Task: estimate the r2SCAN result for monoclinic strontium calcium lanthanum oxide (Sr$_{2}$CaLaO$_{4}$) (#10).
Answer: V$_{zz}$(Ca) 0.62 ×10²¹ V/m², (V$_{xx}$ − V$_{yy}$)/V$_{zz}$ at the Ca site 0.50, magnitude of C$_{Q}$(Ca) 0.612 MHz, Ca NQR frequency ν$_{NQR}$ (highest line) 0.128 MHz, V$_{zz}$(La) -6.52 ×10²¹ V/m² and (V$_{xx}$ − V$_{yy}$)/V$_{zz}$ at the La site 0.61

Task: estimate the r²SCAN+rVV10 result for RbTlGeSe3 (C2/m).
Answer: V$_{zz}$(Ge) 5.86 ×10²¹ V/m², (V$_{xx}$ − V$_{yy}$)/V$_{zz}$ at the Ge site 0.96, magnitude of C$_{Q}$(Ge) 27.8 MHz and Ge NQR frequency ν$_{NQR}$ (highest line) 4.27 MHz

Task: estimate the r2SCAN result for monoclinic Sc-Ni-Cu compound Sc$_{4}$Ni$_{3}$Cu$_{2}$ (#12).
Answer: V$_{zz}$(Cu) 2.52 ×10²¹ V/m², (V$_{xx}$ − V$_{yy}$)/V$_{zz}$ at the Cu site 0.23, magnitude of C$_{Q}$(Cu) 13.4 MHz and Cu NQR frequency ν$_{NQR}$ (highest line) 6.75 MHz

Task: estimate the r2SCAN result for orthorhombic gadolinium osmium boride (GdOs$_{2}$B$_{2}$) (#70).
Answer: V$_{zz}$(Gd) -12.4 ×10²¹ V/m², (V$_{xx}$ − V$_{yy}$)/V$_{zz}$ at the Gd site 0.57, magnitude of C$_{Q}$(Gd) 382 MHz, Gd NQR frequency ν$_{NQR}$ (highest line) 201 MHz, V$_{zz}$(B) -1.40 ×10²¹ V/m² and (V$_{xx}$ − V$_{yy}$)/V$_{zz}$ at the B site 0.62

Q: What does r²SCAN+U give for Mg2FeNbO6 (R3)?
A: The V$_{zz}$(Fe) is 3.67 ×10²¹ V/m², the (V$_{xx}$ − V$_{yy}$)/V$_{zz}$ at the Fe site is 0.00, the V$_{zz}$(Nb) is 4.19 ×10²¹ V/m², the (V$_{xx}$ − V$_{yy}$)/V$_{zz}$ at the Nb site is 0.00, the magnitude of C$_{Q}$(Nb) is 32.4 MHz and the Nb NQR frequency ν$_{NQR}$ (highest line) is 5.41 MHz.

Q: What does r²SCAN+rVV10 give for rhombohedral manganese vanadium selenide (Mn$_{3}$VSe$_{8}$) (#166)?
A: The V$_{zz}$(Mn) is 0.81 ×10²¹ V/m², the (V$_{xx}$ − V$_{yy}$)/V$_{zz}$ at the Mn site is 0.85, the magnitude of C$_{Q}$(Mn) is 6.47 MHz, the Mn NQR frequency ν$_{NQR}$ (highest line) is 1.76 MHz, the V$_{zz}$(V) is -2.43 ×10²¹ V/m² and the (V$_{xx}$ − V$_{yy}$)/V$_{zz}$ at the V site is 0.00.

Q: What does r2SCAN give for trigonal In$_{2}$SiF$_{6}$ (#164)?
A: The V$_{zz}$(In) is 1.85 ×10²¹ V/m², the (V$_{xx}$ − V$_{yy}$)/V$_{zz}$ at the In site is 0.00, the magnitude of C$_{Q}$(In) is 34.5 MHz, the In NQR frequency ν$_{NQR}$ (highest line) is 5.75 MHz, the V$_{zz}$(Si) is 0.196 ×10²¹ V/m² and the (V$_{xx}$ − V$_{yy}$)/V$_{zz}$ at the Si site is 0.00.

Q: What does r²SCAN+U give for monoclinic ZnFeO(PO$_{4}$) (#9)?
A: The V$_{zz}$(Zn) is -11.8 ×10²¹ V/m², the (V$_{xx}$ − V$_{yy}$)/V$_{zz}$ at the Zn site is 0.23, the magnitude of C$_{Q}$(Zn) is 34.8 MHz, the Zn NQR frequency ν$_{NQR}$ (highest line) is 10.3 MHz, the V$_{zz}$(Fe) is -14.4 ×10²¹ V/m² and the (V$_{xx}$ − V$_{yy}$)/V$_{zz}$ at the Fe site is 0.18.

Task: estimate the r2SCAN result for tetragonal sodium praseodymium oxide (NaPrO$_{2}$) (#141).
Answer: V$_{zz}$(Na) 2.16 ×10²¹ V/m², (V$_{xx}$ − V$_{yy}$)/V$_{zz}$ at the Na site 0.00, magnitude of C$_{Q}$(Na) 5.43 MHz, Na NQR frequency ν$_{NQR}$ (highest line) 2.71 MHz, V$_{zz}$(O) -1.85 ×10²¹ V/m² and (V$_{xx}$ − V$_{yy}$)/V$_{zz}$ at the O site 0.79

Q: What does r2SCAN give for BaNiCuGa (R3m)?
A: The V$_{zz}$(Ga) is 12.0 ×10²¹ V/m², the (V$_{xx}$ − V$_{yy}$)/V$_{zz}$ at the Ga site is 0.00, the magnitude of C$_{Q}$(Ga) is 49.7 MHz and the Ga NQR frequency ν$_{NQR}$ (highest line) is 24.8 MHz.

Q: What does r2SCAN give for orthorhombic barium platinum germanide (BaPtGe$_{2}$) (#63)?
A: The V$_{zz}$(Ba) is 10.5 ×10²¹ V/m², the (V$_{xx}$ − V$_{yy}$)/V$_{zz}$ at the Ba site is 0.87, the magnitude of C$_{Q}$(Ba) is 59.7 MHz, the Ba NQR frequency ν$_{NQR}$ (highest line) is 33.4 MHz, the V$_{zz}$(Ge) is 5.24 ×10²¹ V/m² and the (V$_{xx}$ − V$_{yy}$)/V$_{zz}$ at the Ge site is 0.34.

Q: What does r²SCAN+U give for Na₂CrSiO₄(CO₃) (P2₁/m)?
A: The V$_{zz}$(Na) is -0.91 ×10²¹ V/m², the (V$_{xx}$ − V$_{yy}$)/V$_{zz}$ at the Na site is 0.89, the magnitude of C$_{Q}$(Na) is 2.29 MHz, the Na NQR frequency ν$_{NQR}$ (highest line) is 1.29 MHz, the V$_{zz}$(Cr) is -7.35 ×10²¹ V/m² and the (V$_{xx}$ − V$_{yy}$)/V$_{zz}$ at the Cr site is 0.75.

Q: What does r²SCAN+rVV10 give for orthorhombic La$_{3}$SbS$_{6}$ (#36)?
A: The V$_{zz}$(Sb) is -11.3 ×10²¹ V/m², the (V$_{xx}$ − V$_{yy}$)/V$_{zz}$ at the Sb site is 0.57, the magnitude of C$_{Q}$(Sb) is 149 MHz and the Sb NQR frequency ν$_{NQR}$ (highest line) is 42.3 MHz.

Q: What does r²SCAN+rVV10 give for rhombohedral manganese chromium sulfide (Mn$_{3}$CrS$_{8}$) (#166)?
A: The V$_{zz}$(Mn) is -1.61 ×10²¹ V/m², the (V$_{xx}$ − V$_{yy}$)/V$_{zz}$ at the Mn site is 0.55, the magnitude of C$_{Q}$(Mn) is 12.8 MHz, the Mn NQR frequency ν$_{NQR}$ (highest line) is 3.66 MHz, the V$_{zz}$(Cr) is 1.87 ×10²¹ V/m² and the (V$_{xx}$ − V$_{yy}$)/V$_{zz}$ at the Cr site is 0.96.

Q: What does r2SCAN give for tetragonal CaRhGeSi$_{2}$ (#107)?
A: The V$_{zz}$(Ca) is 0.81 ×10²¹ V/m², the (V$_{xx}$ − V$_{yy}$)/V$_{zz}$ at the Ca site is 0.00, the magnitude of C$_{Q}$(Ca) is 0.796 MHz, the Ca NQR frequency ν$_{NQR}$ (highest line) is 0.171 MHz, the V$_{zz}$(Rh) is -2.94 ×10²¹ V/m² and the (V$_{xx}$ − V$_{yy}$)/V$_{zz}$ at the Rh site is 0.00.

Q: What does r2SCAN give for orthorhombic niobium aluminum boride (NbAlB$_{4}$) (#71)?
A: The V$_{zz}$(Nb) is 0.68 ×10²¹ V/m², the (V$_{xx}$ − V$_{yy}$)/V$_{zz}$ at the Nb site is 0.49, the magnitude of C$_{Q}$(Nb) is 5.27 MHz, the Nb NQR frequency ν$_{NQR}$ (highest line) is 0.862 MHz, the V$_{zz}$(Al) is 1.45 ×10²¹ V/m² and the (V$_{xx}$ − V$_{yy}$)/V$_{zz}$ at the Al site is 0.68.

Q: What does r²SCAN+rVV10 give for Cs₂PdI₂Br₂ (Pmm2, No. 25)?
A: The V$_{zz}$(I) is 59.7 ×10²¹ V/m², the (V$_{xx}$ − V$_{yy}$)/V$_{zz}$ at the I site is 0.17, the magnitude of C$_{Q}$(I) is 992 MHz, the I NQR frequency ν$_{NQR}$ (highest line) is 296 MHz, the V$_{zz}$(Br) is 33.5 ×10²¹ V/m² and the (V$_{xx}$ − V$_{yy}$)/V$_{zz}$ at the Br site is 0.22.

Task: estimate the r2SCAN result for monoclinic Ca-Ag-Sn compound Ca$_{5}$Ag$_{2}$Sn$_{5}$ (#12).
Answer: V$_{zz}$(Ag) -2.38 ×10²¹ V/m² and (V$_{xx}$ − V$_{yy}$)/V$_{zz}$ at the Ag site 0.95

Task: estimate the r²SCAN+rVV10 result for monoclinic Fr$_{6}$Br$_{3}$Cl$_{2}$ (#12).
Answer: V$_{zz}$(Cl) -0.02 ×10²¹ V/m²

Task: estimate the r2SCAN result for tetragonal niobium iron phosphide (NbFe$_{4}$P$_{2}$) (#136).
Answer: V$_{zz}$(Nb) 2.14 ×10²¹ V/m², (V$_{xx}$ − V$_{yy}$)/V$_{zz}$ at the Nb site 0.74, magnitude of C$_{Q}$(Nb) 16.6 MHz, Nb NQR frequency ν$_{NQR}$ (highest line) 2.64 MHz, V$_{zz}$(Fe) -2.94 ×10²¹ V/m² and (V$_{xx}$ − V$_{yy}$)/V$_{zz}$ at the Fe site 0.85

Task: estimate the r2SCAN result for InGaWO6 (P-31c).
Answer: V$_{zz}$(In) -0.172 ×10²¹ V/m², (V$_{xx}$ − V$_{yy}$)/V$_{zz}$ at the In site 0.00, magnitude of C$_{Q}$(In) 3.20 MHz, In NQR frequency ν$_{NQR}$ (highest line) 0.534 MHz, V$_{zz}$(Ga) 0.70 ×10²¹ V/m² and (V$_{xx}$ − V$_{yy}$)/V$_{zz}$ at the Ga site 0.00

Task: estimate the r²SCAN+rVV10 result for cubic palladium vanadium selenide (Pd$_{3}$VSe$_{4}$) (#215).
Answer: V$_{zz}$(V) 0.00 ×10²¹ V/m², V$_{zz}$(Se) -16.6 ×10²¹ V/m² and (V$_{xx}$ − V$_{yy}$)/V$_{zz}$ at the Se site 0.00

Q: What does r2SCAN give for monoclinic Nd$_{5}$O$_{4}$(TeO$_{3}$)$_{2}$Cl$_{3}$ (#12)?
A: The V$_{zz}$(Te) is -49.0 ×10²¹ V/m² and the (V$_{xx}$ − V$_{yy}$)/V$_{zz}$ at the Te site is 0.16.

Task: estimate the r2SCAN result for Ba3Pd8Bi (R3m).
Answer: V$_{zz}$(Bi) 4.34 ×10²¹ V/m², (V$_{xx}$ − V$_{yy}$)/V$_{zz}$ at the Bi site 0.00, magnitude of C$_{Q}$(Bi) 44.3 MHz and Bi NQR frequency ν$_{NQR}$ (highest line) 7.39 MHz

Q: What does r²SCAN+rVV10 give for 2H-lead(II) iodide (#164)?
A: The V$_{zz}$(Pb) is 1.53 ×10²¹ V/m², the (V$_{xx}$ − V$_{yy}$)/V$_{zz}$ at the Pb site is 0.00, the V$_{zz}$(I) is 1.06 ×10²¹ V/m², the (V$_{xx}$ − V$_{yy}$)/V$_{zz}$ at the I site is 0.00, the magnitude of C$_{Q}$(I) is 17.7 MHz and the I NQR frequency ν$_{NQR}$ (highest line) is 5.30 MHz.

Task: estimate the r²SCAN+U result for rhombohedral lanthanum copper iron oxide (La$_{2}$CuFeO$_{6}$) (#148).
Answer: V$_{zz}$(La) 7.88 ×10²¹ V/m², (V$_{xx}$ − V$_{yy}$)/V$_{zz}$ at the La site 0.00, magnitude of C$_{Q}$(La) 39.2 MHz, La NQR frequency ν$_{NQR}$ (highest line) 8.41 MHz, V$_{zz}$(Cu) -0.056 ×10²¹ V/m² and (V$_{xx}$ − V$_{yy}$)/V$_{zz}$ at the Cu site 0.00

Task: estimate the r²SCAN+rVV10 result for AuScSnSe3 (Pnma).
Answer: V$_{zz}$(Sc) 1.77 ×10²¹ V/m², (V$_{xx}$ − V$_{yy}$)/V$_{zz}$ at the Sc site 0.02, magnitude of C$_{Q}$(Sc) 9.43 MHz, Sc NQR frequency ν$_{NQR}$ (highest line) 2.02 MHz, V$_{zz}$(Sn) 13.9 ×10²¹ V/m² and (V$_{xx}$ − V$_{yy}$)/V$_{zz}$ at the Sn site 0.59

Task: estimate the r2SCAN result for orthorhombic Pd-Au-Ga compound Pd$_{2}$Au$_{5}$Ga (#55).
Answer: V$_{zz}$(Pd) 4.70 ×10²¹ V/m², (V$_{xx}$ − V$_{yy}$)/V$_{zz}$ at the Pd site 0.88, magnitude of C$_{Q}$(Pd) 75.0 MHz, Pd NQR frequency ν$_{NQR}$ (highest line) 20.2 MHz, V$_{zz}$(Ga) 7.37 ×10²¹ V/m² and (V$_{xx}$ − V$_{yy}$)/V$_{zz}$ at the Ga site 0.44

Task: estimate the r2SCAN result for monoclinic Ca-Rh-Zn-Ga compound Ca$_{2}$Rh$_{2}$Zn$_{3}$Ga (#8).
Answer: V$_{zz}$(Ga) -2.63 ×10²¹ V/m², (V$_{xx}$ − V$_{yy}$)/V$_{zz}$ at the Ga site 0.65, magnitude of C$_{Q}$(Ga) 10.9 MHz and Ga NQR frequency ν$_{NQR}$ (highest line) 5.82 MHz

Q: What does r2SCAN give for AgCrTiS4 (P2/m)?
A: The V$_{zz}$(Ti) is -0.94 ×10²¹ V/m², the (V$_{xx}$ − V$_{yy}$)/V$_{zz}$ at the Ti site is 0.25, the magnitude of C$_{Q}$(Ti) is 5.59 MHz and the Ti NQR frequency ν$_{NQR}$ (highest line) is 1.19 MHz.

Task: estimate the r2SCAN result for rhombohedral barium palladium germanide (BaPd$_{2}$Ge) (#166).
Answer: V$_{zz}$(Ba) -16.9 ×10²¹ V/m², (V$_{xx}$ − V$_{yy}$)/V$_{zz}$ at the Ba site 0.00, magnitude of C$_{Q}$(Ba) 96.6 MHz, Ba NQR frequency ν$_{NQR}$ (highest line) 48.3 MHz, V$_{zz}$(Pd) 9.63 ×10²¹ V/m² and (V$_{xx}$ − V$_{yy}$)/V$_{zz}$ at the Pd site 0.00

Task: estimate the r2SCAN result for Zr2Pt2Au (P4/mbm).
Answer: V$_{zz}$(Zr) 7.12 ×10²¹ V/m², (V$_{xx}$ − V$_{yy}$)/V$_{zz}$ at the Zr site 0.70, magnitude of C$_{Q}$(Zr) 30.3 MHz and Zr NQR frequency ν$_{NQR}$ (highest line) 8.42 MHz